First-principles data

the gas-phase reaction TeF2 → TeF + F was studied in PBE0-D3(BJ), where its Te-F internuclear distance to the outgoing ligand in the undissociated reactant equals 1.888 Å, its total bond order to the leaving ligand (Wiberg-Mayer analysis) equals 0.70, its relaxed bond force constant k_relaxed for the bond that dissociates equals 406 N/m, its q_Bader(LG), reactant (LG = leaving group) equals -0.67 e and its ΔE_elec for dissociation into unrelaxed fragments equals 377 kJ mol⁻¹.